DFT results

compound; system; method; remark; ground-state QTAIM charge of Cl [e]
pristine RuAl (110) facet; "Cl atom (bonded to Si; one of 2 alike) of intact adsorbed SiCl4, coverage 1.00 per nm²"; r²SCAN on r²SCAN+rVV10 geometries; at best metastable, as a reacted form is lower; -0.72